When ZrK2Cl4Br2 [I4/m] is calculated with DFT-r2SCAN, the shear modulus (Hill average) is 6.38 GPa, the Young's modulus (Hill average) is 16.40 GPa, the elastic constant C11 is 21.12 GPa, the elastic constant C12 is 5.24 GPa and the elastic constant C13 is 9.82 GPa.
We ran PET-OMat-S+D3(BJ) (machine-learned potential) on KCsGe2As2 [P3m1] and found that its shear modulus (Hill average) is 18.76 GPa, its Young's modulus (Hill average) is 46.47 GPa, its elastic constant C11 is 51.74 GPa, its elastic constant C12 is 19.25 GPa, its elastic constant C13 is 17.11 GPa and its elastic constant C33 is 56.02 GPa.
We ran EAM (force field) on AgCu7 [Fm-3m] and found that its shear modulus (Hill average) is 20.90 GPa, its Young's modulus (Hill average) is 59.07 GPa, its elastic constant C11 is 121.5 GPa, its elastic constant C12 is 108.6 GPa, its elastic constant C44 is 43.50 GPa and its Poisson's ratio (Hill average) is 0.413.
We ran PET-OMAD-S (machine-learned potential) on Mo2TaSi2C5 [P3m1] and found that its shear modulus (Hill average) is 51.93 GPa, its Young's modulus (Hill average) is 144.5 GPa, its elastic constant C11 is 332.9 GPa, its elastic constant C12 is 142.5 GPa, its elastic constant C13 is 156.1 GPa and its elastic constant C33 is 426.9 GPa.
We ran MACE-MPA-0+D3(BJ) (machine-learned potential) on SnHf3S7Se [P3m1] and found that its shear modulus (Hill average) is 23.18 GPa, its Young's modulus (Hill average) is 56.37 GPa, its elastic constant C11 is 139.9 GPa, its elastic constant C12 is 31.51 GPa, its elastic constant C13 is 4.21 GPa and its elastic constant C33 is 28.65 GPa.
We ran MACE-MPA-0 (machine-learned potential) on MnCsO2 [Fd-3m] and found that its shear modulus (Hill average) is 12.10 GPa, its Young's modulus (Hill average) is 34.08 GPa, its elastic constant C11 is 65.94 GPa, its elastic constant C12 is 59.82 GPa, its elastic constant C44 is 27.37 GPa and its Poisson's ratio (Hill average) is 0.408.
We ran DFT-PBEsol on SnSiO4 [Cmmm] and found that its shear modulus (Hill average) is 128.7 GPa, its Young's modulus (Hill average) is 327.9 GPa, its Poisson's ratio (Hill average) is 0.274, its longitudinal speed of sound in a polycrystal is 8.386 km/s and its transverse speed of sound in a polycrystal is 4.680 km/s.
We ran PET-OMat-S (machine-learned potential) on HfMoSi [P-62m] and found that its shear modulus (Hill average) is 90.18 GPa, its Young's modulus (Hill average) is 232.1 GPa, its elastic constant C11 is 299.1 GPa, its elastic constant C12 is 125.9 GPa, its elastic constant C13 is 134.6 GPa and its elastic constant C33 is 248.8 GPa.
We ran DFT-PBEsol on SnMgCs2Se4 [I-42m] (cell parameters taken from Cs2MgSnTe4) and found that its shear modulus (Hill average) is 5.63 GPa, its Young's modulus (Hill average) is 13.62 GPa, its elastic constant C11 is 14.85 GPa, its elastic constant C12 is 3.18 GPa and its elastic constant C13 is -1.94 GPa.
When Ag4BaSe3 [Cmcm] is calculated with MACE-MPA-0 (machine-learned potential), the shear modulus (Hill average) is 4.91 GPa, the Young's modulus (Hill average) is 14.11 GPa, the Poisson's ratio (Hill average) is 0.436, the longitudinal speed of sound in a polycrystal is 2.550 km/s, the transverse speed of sound in a polycrystal is 0.857 km/s and the elastic Debye temperature is 99.26 K.
We ran SevenNet-l3i5 (machine-learned potential) on Sr2Ba2NaB3N6 [Fmmm] and found that its shear modulus (Hill average) is 31.38 GPa, its Young's modulus (Hill average) is 81.56 GPa, its Poisson's ratio (Hill average) is 0.299, its longitudinal speed of sound in a polycrystal is 5.126 km/s, its transverse speed of sound in a polycrystal is 2.743 km/s and its elastic Debye temperature is 356.4 K.
When AuInS [R-3m] is calculated with PET-OMat-S (machine-learned potential), the shear modulus (Hill average) is 5.48 GPa, the Young's modulus (Hill average) is 15.44 GPa, the elastic constant C11 is 27.51 GPa, the elastic constant C12 is 21.89 GPa, the elastic constant C13 is 23.41 GPa and the elastic constant C33 is 92.56 GPa.
We ran SevenNet-0 (machine-learned potential) on Ti2MgHfSb2 [I4mm] (cell parameters taken from HfMgTi2Bi2) and found that its shear modulus (Hill average) is 10.18 GPa, its Young's modulus (Hill average) is 28.21 GPa, its elastic constant C11 is 55.35 GPa, its elastic constant C12 is 24.37 GPa, its elastic constant C13 is 35.65 GPa and its elastic constant C33 is 82.35 GPa.
We ran SevenNet-l3i5 (machine-learned potential) on W2CrMn [Fm-3m] (on the lattice of Nb2CrMn) and found that its shear modulus (Hill average) is 46.64 GPa, its Young's modulus (Hill average) is 124.6 GPa, its elastic constant C11 is 143.0 GPa, its elastic constant C12 is 117.7 GPa, its elastic constant C44 is 102.5 GPa and its Poisson's ratio (Hill average) is 0.335.
We ran MACE-MPA-0 (machine-learned potential) on Co2TaMg [Fm-3m] (cell parameters taken from MgTaRu2) and found that its shear modulus (Hill average) is 54.97 GPa, its Young's modulus (Hill average) is 139.6 GPa, its elastic constant C11 is 162.4 GPa, its elastic constant C12 is 70.29 GPa, its elastic constant C44 is 61.86 GPa and its Poisson's ratio (Hill average) is 0.270.
We ran PET-OMat-S (machine-learned potential) on ZnCu2Ag6 [Fmmm] and found that its shear modulus (Hill average) is 23.84 GPa, its Young's modulus (Hill average) is 66.11 GPa, its Poisson's ratio (Hill average) is 0.387, its longitudinal speed of sound in a polycrystal is 3.659 km/s, its transverse speed of sound in a polycrystal is 1.574 km/s and its elastic Debye temperature is 209.7 K.